We ran PBEsol on Sc5MoN6 (C2/m) (remark: without LO-TO splitting) and found that its highest phonon wavenumber at q = 0 (without LO–TO splitting) is 616 cm⁻¹.
When the point defect Vac_C^{×} (next to 6 V) in V3MnGa2C2 (P3m1) (32-atom host supercell) is calculated with PBEsol (remark: doubtful), the total spin moment per cell is 5.466 μB.
When the (110) face of TaOsSb (F-43m) (t_film = 8.7 Å) is calculated with LDA, the workfunction is 4.61 eV.
We ran optB88-vdW on Ti6TeSe (Pm-3) and found that its atomic volume is 17.0 A^3/atom.
When a slab cut parallel to the (001) plane of BaAuGa2 (thickness t ≈ 14 Å (ordered-cell indices), Cd substitution at the outermost Ga sites) is calculated with PBEsol, the workfunction is 3.51 eV.
We ran HSE06+D3(BJ) on HfNbSe2Te2 (Cm) and found that its calculated band gap Eg is 0.00 eV.
When the (001) face of Na2Cu2ZrS4 (C2/m) (t_film = 13.0 Å) is calculated with HSE06, the calculated smallest direct gap is 0.992 eV.
When the point defect Pt_Fe^{×} (site 2 of 3) in Fe5Pt4Pd (C2/m) (30-atom supercell, referenced to the pure elements) is calculated with PET-OMat-S (machine-learned potential), the ΔEf is 0.05 eV.
When GaGeO3 (P-31m) is calculated with r²SCAN, the atomic volume is 12.5 A^3/atom.
When the (010) face of Co2PtNi4 (Imm2) (t_film = 7.0 Å) is calculated with AM05, the mean density of states in a window of roughly ±0.2 eV centred on EF is 1.434 states/eV per atom, the spin polarisation near the Fermi level is -74.82 % and the largest single-site spin moment (m_max) is 1.930 μB.
We ran r²SCAN on the point defect Se_P^{×} in Sc4PSe2S (P2/m) (32-atom host supercell) and found that its mean density of states in a window of roughly ±0.4 eV centred on EF is 0.470 states/eV per atom.
We ran HSE12s on the (010) face of Y2CoMnO6 (P21/c) (t_film = 5.6 Å) and found that its net magnetic moment μ is 0.60 μ_B/atom.
We ran HSE06 on Pt8Ag3PdGe4 (Cm) and found that its atomic volume is 15.7 A^3/atom.
When the point defect Pt_Fe (site 4 of 4) in Fe7Co5Ni2 (P4/mmm) (dopant: Pt, 14.3%) is calculated with r2SCAN+rVV10, the mean density of states in a window of roughly ±0.4 eV centred on EF is 0.479 states/eV per atom, the spin polarisation near the Fermi level is -41.87 %, the total spin moment per cell is 28.75 μB and the largest single-site spin moment (m_max) is 3.106 μB.
We ran HSE06 on LaPdGa (P31m) and found that its mean density of states in a window of roughly ±0.4 eV centred on EF is 0.507 states/eV per atom.
When the (010) surface of Ta5Mo (Cmmm) (13.8 Å film) is calculated with LDA (remark: doubtful: it includes the strain energy of another functional's geometry), the specific surface energy is 2.75 J/m2.
When a 2D slab of AlAsSiS (P3m1) (2 ML) is calculated with HSE06+D3 (remark: doubtful), the ionization energy is 6.24 eV.
We ran r²SCAN on Sr6CuAg5Zn6 (P-62m) and found that its atomic volume is 24.3 A^3/atom.
When the point defect V_O^{×} (site 3 of 4) in ordered Cd0.25Zn0.75O (P21) (32-atom supercell, referenced to the pure elements) is calculated with SevenNet-0 (machine-learned potential), the ΔEf is 3.13 eV.
We ran PBEsol on the (010) face of MnFe2Ni3 (Amm2) (t_film = 5.2 Å) and found that its workfunction is 4.64 eV.
When a 2D slab of Bi2Sb4Se4Te5 (Cm) (1 monolayer) is calculated with r2SCAN+D3(BJ), the cleaving energy is 0.32 J/m2.
When the point defect Ni_Fe in Zr5FeSb3 (P63/mcm) (1/4 substitution) is calculated with SevenNet-l3i5 (machine-learned potential), the substitution energy is -0.70 eV.
When HfPdAu2 (Pmmn) is calculated with r2SCAN+rVV10, the mean density of states in a window of roughly ±0.2 eV centred on EF is 0.373 states/eV per atom.
We ran r²SCAN on K3ScTa2O9 (P-3m1) and found that its cell length a is 5.731 Å and its c is 7.036 Å.